First-principles data

## TlMo6S8 (R-3), (11-23) surface
DFT (r2SCAN) results
surface energy: 0.4 J m-2

## Be$_2$IrB$_2$ (112) surface (I4/mmm)
DFT (PBE) results
surface energy: 0.6 J m-2

## InBaCsTe$_3$ (041) surface (Cmcm)
r²SCAN+rVV10 results
remark: may be polar
surface energy: 0.3 J m-2

## IrCoNa$_2$S$_4$ (0001) surface (P$\bar{3}$m1), without spin polarization
r²SCAN+rVV10 results
surface energy: 0.9 J m-2